DFT results

When the Sc4S3 (211) surface [I-43d] is calculated with r2SCAN, the surface energy γ is 1.13 J/m².
When the (010) surface of NbW4 [C2/m] is calculated with r2SCAN, the WF is 4.70 eV.
We ran r2SCAN on the cubic Rb2GeF6 (111) surface and found that its surface energy γ is 0.13 J/m².
We ran PBEsol on the CaNbO3 (001) surface [Pnma] and found that its WF is 2.71 eV.